With DFT-r2SCAN, we obtain for an O atom (bonded to 2 In and 2 Zn; 3.21 Å from the defect) at interstitial H (charge -1; as a hydroxyl; nearest metals Zn at 2.4 Å, Zn at 2.6 Å, In at 2.8 Å, In at 2.8 Å and In at 2.9 Å) in amorphous-phase InGaZnO4 (remark: such values missed their lab check; a learned potential made the glass; it may ionize in a larger cell; metals trap two of the electrons, and in HSE06 such forms are almost never as stable as charge +1) an electric quadrupole coupling constant C_Q of the O-17 nucleus of -3.68 MHz and an electric field gradient asymmetry parameter of 0.55.
With HISS, we obtain for amorphous indium gallium oxide (1:1 In:Ga) with one O replaced by F (O site with Ga–O = 2.02 Å and In–O = 2.09, 2.17, 2.33 Å before defect formation) (remark: a learned potential made the glass; not checked against measurements; one site in one model; the ion has left its site, so it's more like an interstitial near a neutral vacancy) a transition level ε(+/-) measured down from the CBM of 0.13 eV.
With DFT-r2SCAN, we obtain for substitutional hydrogen on an oxygen site, H_O, in amorphous indium gallium zinc oxide (In:Ga:Zn = 1:1:2) (defect charge -1, H bridging Zn and Ga at 1.61 and 1.72 Å respectively, H to nearest O 2.29 Å) (remark: a learned potential made the glass; this method's wavenumbers just missed their lab check) a top harmonic frequency among the H vibrations of 1798 cm-1 and a Bader charge of H of -0.49 e.
Calculations on parallel-stacked bilayer MoSe2 in AbA BcB registry (biaxially strained by +1%, stacking written from the bottom layer up, anion sites capitalized) with HSE06-D3(BJ) on r2SCAN+rVV10 geometries (remark: not checked against measurements) yield a potential step ΔV (upper minus lower vacuum) of -49.5 mV.
With transition-state theory on rev-vdW-DF2//r2SCAN+rVV10, we obtain for the reaction WCl5 → WCl4* + Cl* at a full inhibitor layer of (dimethylamino)trimethylsilane (bound by SiMe3(NMe2) → SiC5H14N* + ½ H2; 2.0 per nm²) on bare W(110) (1.48 nm² cell, gas at 10 Pa) (remark: not checked against measurements; from a constrained structure, not a true saddle; other bonds change too; the inhibitors move aside, over an unknown barrier; the product can fall back, so it assumes a further step that takes 1 s; with estimated vibrations) a lg(r_net / s⁻¹) per site, competing pathways excluded, T = 250 °C of 0.5, a lg(r_net / s⁻¹) per site, competing pathways excluded, T = 400 °C of 0.4 and a lg(r_net / s⁻¹) per site, competing pathways excluded, T = 550 °C of 0.3.
Calculations on decomposition of adsorbed CCHCO to adsorbed CHC and adsorbed CO on the Mo(110) surface with harmonic transition-state theory on rev-vdW-DF2 (remark: this method missed its lab check on barriers) yield a log10 of the forward rate constant in s⁻¹ at 200 °C of 6.1, a log10 of the forward rate constant in s⁻¹ at 300 °C of 7.4, a log10 of the forward rate constant in s⁻¹ at 400 °C of 8.3 and a log10 of the site-normalized backward rate constant in s⁻¹ at unit coverages, 300 °C of 0.7.
Calculations on a free-standing (0001) slab, 0.22 nm thick, of Os (P63/mmc) (number of atomic layers N = 1) with PBEsol on rescaled r2SCAN geometries (remark: the relaxation wasn't fully converged; functionals differ widely on its moments) yield a DOS at E_F of 1.84 states/(eV atom).
With rev-vdW-DF2, we obtain for an adlayer of CH3 on Al-terminated γ-TiAl(110) (A = 1.37 nm²) (remark: not checked against measurements; the surface itself rearranges; at best metastable in rev-vdW-DF2; may be far too high, as forms that rebuild the surface were set aside) a ΔE_ads per adsorbate (mean, 12.4 nm^-2, negative = exothermic) of -1.72 eV.
Calculations on ZnCl(OCH2CF3)(g) dissociating to ZnCl(g) and OCH2CF3(g) with ωB97M-V//ωB97X-D3(BJ) (remark: not checked against measurements) yield a dissociation energy at 0 K of 3.71 eV.
Calculations on one Ne atom in amorphous hydrogenated silicon carbonitride (a-SiCN:H) containing 21 at.% hydrogen (Si46N32C26H28 model) (min.-energy site, 1 cell, d(center–nearest atom) = 2.21 Å in pristine glass, min. contact d(Ne···H) = 2.22 Å) with r2SCAN on r2SCAN+rVV10 geometries (remark: not checked against measurements; the glass is a bond-switching model) yield a gas insertion energy E_ins (w.r.t. the free gas, negative for binding) of -0.01 eV.
Calculations on NbLiO3 (R3c) (isostructural with LiNbO3, stretched biaxially to equal strains in the (0001) plane, thickness free to change) with DFT-r2SCAN yield an out-of-plane strain at 0.8% biaxial strain of -0.4 %, an out-of-plane strain at 2% biaxial strain of -1.0 % and an out-of-plane strain at 4% biaxial strain of -1.9 %.
Calculations on ruthenium interstitial in amorphous hydrogenated silicon, 10 at.% hydrogen (defect charge +1, ensemble average over cells) with DFT-r2SCAN (remark: a learned potential made the glass; charge or spin leaves the guest in some cells) yield a total magnetic moment in the initial state of migration of 1 μ_B, a d_min(Ru–X), X = any atom, migration initial state of 2.10 Å and a glass strain energy at the initial minimum of the migration path of 1.57 eV.
With a collision-limit estimate on r2SCAN-D4//PBE0-D3(BJ), we obtain for the gas-phase reaction Ti(C5Me5)Br3 → Ti(C5Me5)Br2 + Br (remark: not checked against measurements; the functionals disagree widely) an upper bound on log10(k∞/s⁻¹) at 200 °C of -18.5, an upper bound on log10(k∞/s⁻¹) at 300 °C of -12.3 and an upper bound on log10(k∞/s⁻¹) at 400 °C of -8.0.
Calculations on the reaction AlH2(N(CH3)3)* → AlH2* + N(CH3)3* on Al/Ir-terminated IrAl(110) with RPBE//rev-vdW-DF2 (remark: a bond is so stretched that an adsorbate may be little more than its pieces; only an estimate, as no saddle converged) yield a forward barrier E_a,fwd, referenced to the adsorbed reactant of 0.66 eV.
With r2SCAN+rVV10, we obtain for the band of the Si-H stretch of SiH bonded to two Ge and Si (one mode per cell) at the reacting site after the step Si-H* + Hf(NMe2)4 → Si-Hf(NMe2)3* + HNMe2 on H-terminated Si0.5Ge0.5(100)-(2×1) (one H per dimer atom) (simulation cell of 1.2 nm²) (remark: one random arrangement of the alloy; the product may have lower forms) an avg. bond length (stretching bonds) of 1.495 Å and an axial component of the bond's Cartesian interatomic force constant of 15.9 eV/Å².
Calculations on a wurtzite Al0.67Sc0.33N(0001) capacitor with short-circuited Al(111) electrodes (8 cation planes thick, ordered alloy with zigzag chains of the rarer cation, fcc Al strained to fit the film, abrupt single-domain model, with 1/3 O added for each outermost cation at its top interface, polarized toward the top interface) with RPBE on r2SCAN+rVV10 geometries (remark: not checked against measurements; an electrode reconstructed; an electrode reconstructed in the reference capacitor) yield an electron barrier shift ΔΦ_e at the upper interface (nonstoichiometric minus stoichiometric) of -0.32 eV.
With DFT-r2SCAN, we obtain for substitutional Mn on the Y site in yttrium aluminum nitride YAl3N4 (Cm) (ordered alloy) a closest manganese–nitrogen distance, charge state +2 of 1.77 Å, an off-centre displacement of the Mn atom at charge +2 of 0.02 Å, a closest manganese–nitrogen distance, charge state +1 of 1.85 Å, an off-centre displacement of the Mn atom at charge +1 of 0.02 Å, a closest manganese–nitrogen distance, charge state 0 of 1.89 Å and an off-centre displacement of the Mn atom at charge 0 of 0.04 Å.
With r2SCAN+rVV10, we obtain for P42/nmc tetragonal HfO2, Mg on 6.25% of cation sites, compensating O vacancies on 3.12% of O sites (polar-phase (111) in-plane lattice, ε_∥ = +2%, this phase in its lowest-energy epitaxial orientation, single quasirandom Hf30Mg2O62 supercell) (remark: the tetragonal cell is distorted, and is tetragonal only on average) an effective coordination number of Mg of 4.9, a d_mean(Mg), bond length of 2.051 Å, an effective coordination number of Hf of 6.6, a d_mean(Hf), bond length of 2.138 Å, an effective coordination number of O of 3.4 and a d_mean(O), bond length of 2.138 Å.
Calculations on the gas-phase ion-pair formation e⁻ + MoCl2(CO)2 → MoCl(CO)2⁺ + Cl⁻ + e⁻ with CCSD(T)//ωB97X-D3(BJ) (remark: not checked against measurements; a ground state's spin is unsure) yield a thermodynamic threshold energy at 0 K of 8.36 eV.
With LC-ωPBE-D3(BJ)/SMD//B3LYP-D4, we obtain for the attack of aqueous HF2⁻ on SiGe beneath its native oxide (modeled by the Si(OSiH3)3-GeH3 cluster) with rupture of the Si–Ge bond (1 M etchant, 3 more waters treated explicitly, associative channel) (remark: this method missed its lab check; B3LYP-D4 and ωB97M-V disagree, so the saddle may be misplaced; ωB97M-V's barriers for Ge and SiGe are far above those from measured etch rates) a Gibbs free energy of activation ΔG‡ at 25 °C for the greatest climb from the reactants or any previously reached minimum of 79.2 kJ/mol and a log10 k (Eyring, per bond, k in s⁻¹, 25 °C, 1 M etchant) of -1.1.
Calculations on rocksalt ScSb (r2SCAN-optimized geometry) with HSE06 + Boltzmann transport with a constant mean free path (remark: not checked against measurements; without dispersion, so weakly bound layers or chains may lie too far apart) yield a three-axis-averaged transverse orbital Δρ/ρ(0) at Bℓ = 100 T nm (ℓ the mean free path) of 1.4 %, a three-axis-averaged transverse orbital Δρ/ρ(0) at Bℓ = 1000 T nm (ℓ the mean free path) of 79 %, an orbital contribution to the longitudinal magnetoresistance at Bλ = 100 T nm, averaged over x, y and z of 0.099 % and an orbital contribution to the longitudinal magnetoresistance at Bλ = 1000 T nm, averaged over x, y and z of 1.6 %.
Calculations on the splitting of surface-bound N2H4 into surface-bound NH2NH and one hydrogen adatom on iridium (111) precovered with methylcyclopentadienyl at an areal density of 1.2 nm⁻² (A = 1.61 nm²) with harmonic transition-state theory on rev-vdW-DF2 (remark: this method missed its lab check on clean surfaces' barriers; any barrier to entering the layer is left out) yield a log10(reaction probability per collision from the gas) at 300 °C, site blocking by the layer ignored of 0.0.
With scalar-relativistic Hartree-Fock, we obtain for a two-atom system of uncharged Co and Cs in free space (ΔE = E_pair − ΣE_atom, lowest electronic state identified) (remark: not checked against measurements) an interaction energy ΔE_int at 0.3 Å of 9064.2 eV, an interaction energy ΔE_int at 0.35 Å of 6100.0 eV, an interaction energy ΔE_int at 0.4 Å of 4283.9 eV, an interaction energy ΔE_int at 0.45 Å of 3047.6 eV, an interaction energy ΔE_int at 0.5 Å of 2172.9 eV and an interaction energy ΔE_int at 0.6 Å of 1180.8 eV.
Calculations on Si-doped rutile TiO2 (1 Si replacing Ti in 8 formula units) ((110)-oriented film, in-plane lattice constants fixed to those of IrO2, space group Cm (No. 8)) with r2SCAN+rVV10 (remark: not checked against measurements; for one orientation of the dopants) yield an O-projected weight of the valence band edge of 0.99, a fractional contribution of titanium to the conduction band edge of 0.93 and a fractional contribution of oxygen to the conduction band edge of 0.06.